Sr2BiSnO6 (space group P21/c); DFT-r2SCAN; Sr 4d projected DOS at the Fermi level (states/eV per Sr atom) 0.014; Bi 6s projected DOS at the Fermi level (states/eV per Bi atom) 0.48; Bi 6p projected DOS at the Fermi level (states/eV per Bi atom) 0.007; Sn 5s projected DOS at the Fermi level (states/eV per Sn atom) 0.025; Sn 5p projected DOS at the Fermi level (states/eV per Sn atom) 0.066; O 2p projected DOS at the Fermi level (states/eV per O atom) 0.20
LiCuGeF6 (space group P-31c); DFT-r2SCAN; E_hull 87 meV/atom; cohesive energy Ec 4.06 eV atom⁻¹; theoretical density 4.20 g/cm³